Calculated properties

crystal & symmetry & functional & result \\
\hline
HfNiRh$_4$Zn$_2$ & P4/mmm & r²SCAN & DOS at E$_F$ with SOC 0.20 per eV per atom; SOC-corrected cohesive energy 4.88 eV atom⁻¹ \\
Na6Po2O & P-3m1 & r²SCAN & formation energy from the elements -1.09 eV atom⁻¹ \\
PaRuPt$_2$ & P4/mmm & r²SCAN & Pa 6d PDOS at E$_F$ (states/eV/Pa atom) 0.17; Pa 5f PDOS at E$_F$ (states/eV/Pa atom) 0.28; Ru 4d PDOS at E$_F$ (states/eV/Ru atom) 1.19; Pt 5d PDOS at E$_F$ (states/eV/Pt atom) 0.74 \\
Ni5Sb & Cmmm & r²SCAN & plasma frequency 4.02 eV; Fermi velocity v$_F$ (rms) 2.48 ×10⁵ m/s; resistivity–mean free path product (ρλ) 9.91 ×10⁻¹⁶ Ω m²; smallest principal plasma frequency 3.70 eV; maximum plasma energy ħω_p 4.56 eV; product of bulk resistivity and mean free path (ρ$_{0λ}$) along the optimal axis 8.35 ×10⁻¹⁶ Ω m² \\